monoclinic Ca3MgC6 (Pm) by Hartree-Fock (remark: doubtful: the cell and its end members may not have kept one structure) -> formation energy referenced to the Pnnm phases of Mg2C3 and Ca2C3 32.3 meV atom⁻¹